| Formula | Space group | System | Theory | Remark | Work function Φ [eV] |
|---|---|---|---|---|---|
| TiSi2 | Cmcm | free-standing [001] nanowire (d = 0.78 nm), 12 atoms per unit cell, composition Ti4Si8 | RPBE on rescaled r2SCAN geometries | this method missed its lab check on elements' work functions | 3.93 |